Within r2SCAN+rVV10, the MgHg₄S₅(210) surface [I-4] is found to have a surface energy σ of 0.45 J m-2.

the InGa₃Se₄(11-20) surface [P6₃mc] was studied in r2SCAN+rVV10, where its surface energy σ equals 0.78 J m-2.

Within r2SCAN meta-GGA, the fluorite-type SrCl₂(211) surface [Fm-3m] is found to have a surface energy σ of 0.35 J m-2.

Within r2SCAN meta-GGA, the Ti₂VMo₂(10-14) surface [R-3m] is found to have a surface energy σ of 2.45 J m-2.

Within r2SCAN meta-GGA, the Rh₄ZnSi₂(201) surface [P4/mmm] is found to have a surface energy σ of 2.04 J m-2.

Within r2SCAN meta-GGA, the Ca₂Hf₇O₁₆(11-26) surface [R-3] is found to have a surface energy σ of 1.30 J m-2.

Within GGA-PBEsol, the (110) surface of HgTe [F-43m] is found to have a surface energy σ of 0.18 J m-2.

Within r2SCAN meta-GGA, the Cs₂Li₃GaO₄(001) surface [Ibam] is found to have a surface energy σ of 0.27 J m-2.